Calculated properties

[r2SCAN] CaPd3 (space group P63/mmc, No. 194): energy of formation = -0.49 eV per atom
[r²SCAN+rVV10] Sm2SiO4(SeO4) (space group P-1): energy of formation = -2.73 eV per atom
[HSE06] BeRh2O4 (space group Pnma, No. 62): energy of formation = -1.43 eV per atom
[HSE06] SrAs2O4 (space group P21/c, No. 14): energy of formation = -1.71 eV per atom